[the study of adsorption in HSE06+D4 (starting from r2SCAN's structures)] (001)-oriented Sr2ErBiO6 surface [P21/c]: adsorption energy of H2O by HSE06+D4 = -1.57 eV, adsorption energy of NH3 by HSE06+D4 = -1.32 eV, adsorption energy of H2O less that of NH3 by HSE06+D4 = -0.25 eV
[r2SCAN+rVV10] Ag8Cu8Zn8Sn7TcSe32 [C2]: formation energy = -0.4 eV per atom
[HSE06 hybrid DFT] Cu2BeGeTe4 [I-42m]: volume = 26 Å³ per atom
[r2SCAN for the defects, against the other code's G0W0 band edges] thortveitite-type In2Si2O7: p-type doping limit above G0W0's valence-band top = 2.22 eV, n-type doping limit below G0W0's conduction-band bottom = -0.52 eV
[r2SCAN+rVV10] (001)-oriented TaGeAs surface [P4/nmm]: work function = 5.3 eV
[r2SCAN meta-GGA] Fe4Co [C2/m]: largest atomic moment = 2.89 μB, magnetisation = 2.51 T, size of the spin polarisation at Fermi level = 47 %, lead of parallel spins over the best other order = 155 meV per magnetic atom
[r2SCAN+rVV10] Ho6P5 [C2/m]: volume = 24 Å³ per atom
[r2SCAN meta-GGA] Tb5Ge3C [P63/mcm], (10-12) surface: work function = 3.2 eV
[HSE06 hybrid DFT] Na3Mg4InSi8O22F2 [P1]: calculated least direct gap = 6.08 eV
[r2SCAN meta-GGA] (221)-oriented Nb6RuPd surface [Pm-3]: surface energy = 2.7 J/m²
[r2SCAN meta-GGA] (211)-oriented Mn3Co4Al surface [I4/mmm]: surface energy = 2.4 J/m²
[r2SCAN+U+rVV10] CrP2O7 [P21]: calculated least direct gap = 0.73 eV
[DFT (PBEsol)] (10-13)-oriented GaZr4N3 surface [P63/mmc]: surface energy = 2.2 J/m²
[HSE06 hybrid DFT] Na3BN2 [P21/c]: calculated band gap = 2.9 eV
[revTPSS] Ti2Ni3Cu3 [R32]: density = 7.97 g/cm³, states at Fermi level = 0.48 per eV per atom
[RPBE] Y3In5 [Cmcm], (111) surface: adsorption energy of N by RPBE = -1.25 eV